Computed values

r²SCAN+SOC predicts that NbTaP2 [Cm] has a density of states within about 0.4 eV of the Fermi level of 0.183 states/eV per atom.
PBEsol predicts that manganese sulfide (MnS) [Fm-3m] has a density of states within about 0.4 eV of the Fermi level of 0.715 states/eV per atom, a spin polarisation near the Fermi level of -26.10 % and a largest spin moment on one atom of 3.276 μB. When MnS (α, Fm-3m) is measured, the ordered moment is 5 μB (for Mn, 4.2 K).
LDA predicts that a neutral H interstitial defect in L12 InAg3 [Pm-3m] (cell size N_atoms = 32) (remark: doubtful: the k-mesh, or the interpolation on it, may be too coarse) has a density of states within about 0.4 eV of the Fermi level of 0.291 states/eV per atom.
PBEsol predicts that MoRe2O9 [Cmmm] has a density of states within about 0.4 eV of the Fermi level of 0.305 states/eV per atom.